cubic CdSe(111)A/MoSe2(0001) interface; r2SCAN+rVV10; ideal work of separation (W_sep) 0.204 J m-2; closest atomic contact across the interface 3.18 angstrom; interface dipole -0.118 eV
Ag2GeO3(001)/SnO2(110) interface, fit 2; r2SCAN+rVV10; ideal work of separation (W_sep) 1.73 J m-2; closest atomic contact across the interface 2.07 angstrom; interface dipole -0.328 eV
ZrSi2 deposited on GaAs(110); DFT (r2SCAN); γ_int 0.676 J m-2
I4/mcm Ta5Si3(110) on R-3c TeO3(01-12); r2SCAN+rVV10; closest atomic contact across the interface 1.63 angstrom; interface dipole -2.92 eV
Pb3O4(100)/InP(110) heterostructure; r2SCAN+rVV10 with HSE06 band edges; valence-band edge of Pb3O4 above that of InP -0.336 eV; conduction-band edge of Pb3O4 above that of InP 0.0240 eV
ordered Hf0.5Zr0.5N (P4/mmm); DFT (r2SCAN); shear modulus 163 GPa; Young modulus 409 GPa
PbSe(100)/PdS(001) interface; r2SCAN+rVV10; ideal work of separation (W_sep) 0.968 J m-2; closest atomic contact across the interface 2.41 angstrom; interface dipole -0.985 eV
CrSb(10-10)/Nb(110) interface; r2SCAN+rVV10; ideal work of separation (W_sep) 2.68 J m-2; closest atomic contact across the interface 2.74 angstrom; Φ(CrSb) − Φ(Nb) 0.349 eV
film of Pd(001) on X1 oxyorthosilicate-structured La2SiO5(100); r2SCAN+rVV10 with HSE06 band edges; n-type SBH 3.47 eV
Im-3m Na(111) on P63/mmc MoSe2(0001); r2SCAN+rVV10; closest atomic contact across the interface 2.93 angstrom; interface dipole -1.74 eV
Y2Hf2N3 (R-3m); DFT (r2SCAN); epitaxial strain on ZnO(0001) at the optimal symmetry-conserving lattice match 2.9 %; minimum matching area on ZnO(0001) within 2% lattice mismatch 118 Å²; in-plane strain for the best simple symmetry-conserving match to (0001)-oriented ZnO 2.9 %; epitaxial strain on ZnO(0001) (best simple match) 2.9 %
P6/mmm YGa2(10-11) on P4/nbm BaAl2Te4(100); r2SCAN+rVV10; closest atomic contact across the interface 3.02 angstrom; interface dipole 0.205 eV
Sr3Ga2O6 (R3), carriers: electrons; HSE06 with spin-orbit coupling where it matters, over all directions; m_e* 0.42 m_0
Pd(111) on SrF2(110) (fluorite structure); r2SCAN+rVV10 (remark: this method failed a lab check: a work of adhesion's change between two substrates); separation work 0.570 J m-2; min(W_sep, 2γ_metal) 0.574 J m-2; wetting angle 134 degrees
P63mc PbI2(0001) [4H polytype] on I-42d CuGaSe2(110); r2SCAN+rVV10 with HSE06 band edges; valence-band edge of PbI2 above that of CuGaSe2 -0.983 eV; conduction-band edge of PbI2 above that of CuGaSe2 -0.148 eV
RbBr(110)/MgAl2O4(110) interface; r2SCAN+rVV10; ideal work of separation (W_sep) 0.494 J m-2; closest atomic contact across the interface 2.56 angstrom; interface dipole -1.14 eV
Cs2PbCl6(111)/Bi2Te3(0001) heterostructure; r2SCAN+rVV10 with HSE06 band edges; valence-band edge of Cs2PbCl6 above that of Bi2Te3 -2.15 eV; conduction-band edge of Cs2PbCl6 above that of Bi2Te3 0.0116 eV
PdCoO2(01-12)/CaWO4(112) interface; r2SCAN+rVV10 (remark: this method failed a lab check: work of separation); ideal work of separation (W_sep) 0.856 J m-2
film of Re(0001) on Sr-ended orthorhombic perovskite-structured SrHfO3(010); r2SCAN+rVV10 (remark: this method failed a lab check: a work of adhesion's change between two substrates); separation work 0.990 J m-2; min(W_sep, 2γ_metal) 0.990 J m-2; wetting angle 134 degrees
hexagonal dinickel phosphide; DFT (r2SCAN); compression modulus 209 GPa
PbTi3O7(001)/HfSiO4(100) interface; r2SCAN+rVV10; ideal work of separation (W_sep) 0.743 J m-2; closest atomic contact across the interface 2.03 angstrom; interface dipole -1.65 eV
AlSc/a-ZrO2 gate stack; r2SCAN with HSE06 band edges (remark: a learned potential made the glass; doubtful); p-type SBH 4.23 eV
La3BiO6 (P2_1/m); DFT (r2SCAN); cell volume per atom 16.4 Å^3/atom
AgCu2PS4(010) with a TiAl(110) overlayer; r2SCAN+rVV10 with HSE06 band edges (remark: this method failed a lab check: a barrier's change between two metals on one substrate); n-type SBH 1.47 eV; p-type SBH 1.03 eV
Fd-3m ZrW2(110) on Imma MgB7(011); r2SCAN+rVV10 (remark: this method failed a lab check: work of separation); ideal work of separation (W_sep) 4.54 J m-2
NaHoS2(0001)/InPO4(010) interface; r2SCAN+rVV10; ideal work of separation (W_sep) 0.386 J m-2; closest atomic contact across the interface 2.19 angstrom; interface dipole -2.27 eV
ErMg(110)/Co2Si(100) interface; r2SCAN+rVV10; ideal work of separation (W_sep) 4.20 J m-2; closest atomic contact across the interface 2.46 angstrom; Φ(ErMg) − Φ(Co2Si) -0.201 eV
SrO(100)/PrN(100) heterostructure, fit 2; r2SCAN+rVV10 with HSE06 band edges (remark: 4f levels left out); valence-band edge of SrO above that of PrN -2.16 eV; conduction-band edge of SrO above that of PrN 2.20 eV
Sb2Te2Se on WS2; HSE06 with r2SCAN's spin-orbit shift; calculated energy gap of WS2 2.04 eV; calculated energy gap of Sb2Te2Se 0.762 eV
Fm-3m RbCl(110) on F-43m GaAs(110); r2SCAN+rVV10; ideal work of separation (W_sep) 0.267 J m-2; closest atomic contact across the interface 2.32 angstrom; interface dipole -1.35 eV
CaZn2As2(10-11)/ZnCN2(110) interface; r2SCAN+rVV10; ideal work of separation (W_sep) 0.560 J m-2; closest atomic contact across the interface 2.10 angstrom; interface dipole -0.438 eV
GaSb(110)/CuGaO2(01-12) interface; r2SCAN+rVV10; ideal work of separation (W_sep) 0.791 J m-2; closest atomic contact across the interface 2.00 angstrom; interface dipole -0.0336 eV